DFT results

r²SCAN run on Mn2Ge in P63/mmc finished: mass per unit volume = 6.83 g/cm^3, E_compound − E_competing phases = 41 meV/atom, cohesive energy of the solid = 3.59 eV per atom, electronic DOS g(EF) = 0.52 per eV per atom
r²SCAN run on Fe5GaAl4 in P4/mmm finished: mass per unit volume = 5.93 g/cm^3, E_compound − E_competing phases = 5 meV/atom, cohesive energy of the solid = 4.28 eV per atom, electronic DOS g(EF) = 0.21 per eV per atom